DFT results

compound & symmetry & system & functional & remark & formation enthalpy [eV] \\
\hline
hexagonal Ba$_4$Mg$_2$RhCu & P-6m2 & Rh$_{Mg}$ (q = 0) defect (next to 3 Rh), 32-atom supercell, referenced to the pure elements & WC & doubtful: it includes the strain energy of another functional's geometry & 0.47 \\